formula, symmetry, method, remark, highest optical phonon frequency at Γ [cm^-1]
CuScTe2, P3m1, PBE, without LO-TO splitting, 218